Calculated properties

compound; system; theory; computed VBM–CBM gap [eV]
Mo1 O5 V1; freestanding sheet, uniaxial ΔL/L0 = +1% along the in-plane direction orthogonal to a shortest lattice vector; r2SCAN; 0.75